First-principles data

* Cr3N2 (R-3m): LDA net moment 0.34 μB per atom
* Fe2BiSbO8 (Immm), +1.6% uniaxial strain along [100]: LDA net moment 0.00 μB per atom
* Rb2MnI4 (I4/mmm): LDA net moment 0.00 μB per atom
* Co3Si2 (R-3m), on the lattice of Co3Ge2: PBEsol net moment 0.18 μB per atom
* SrGdO4 (Cm): TM (remark: doubtful: the cells may be in different spin or electronic states, so their differences needn't come from the stated change) net moment 1.00 μB per atom
* CoAgCu3 (R3m): LDA net moment 0.30 μB per atom
* Ta2CrRh9 (P-3m1): PBEsol net moment 0.08 μB per atom
* inverse Heusler Mn2RuSn (F-43m), -1.5% biaxial strain in the (111) plane, other dimensions held: PBEsol (remark: doubtful) net moment 0.50 μB per atom
* Na2InRhCl6 (R3), on the lattice of Na2LiRhCl6: r2SCAN net moment 0.20 μB per atom
* CaRh2O6 (P-31m): HSE12s net moment 0.44 μB per atom
* ScCo2Sn (Fm-3m), +1.5% biaxial strain in the (001) plane: PBEsol net moment 0.26 μB per atom [measured: unstrained ScCo2Sn (Fm-3m): saturation moment per atom = 0.255 μB (at 4.2 or 5 K)]
* TiV2CN2 (P3m1): r2SCAN net moment 0.26 μB per atom